Simulation summary

Compound  System  Functional  Remark  C_Q(¹¹⁵In) [MHz]  Asymmetry parameter η of the electric field gradient tensor
amorphous InGaZnO4 generated with a cooling rate of 270 K/ps  In atom (neighbours O at 2.11, 2.19, 2.21, 2.23 and 2.41 Å; H at 1.76 Å; nearest metal Ga at 3.01 Å; 1.76 Å from the defect) at interstitial H (charge -1; as H on metal; nearest metals In at 1.8 Å, In at 2.8 Å, Zn at 3.1 Å, Ga at 3.1 Å and Zn at 3.3 Å)  r²SCAN  such values missed their lab check, which had only other elements; a learned potential made the glass; usually not the lowest form at this charge  -320  0.21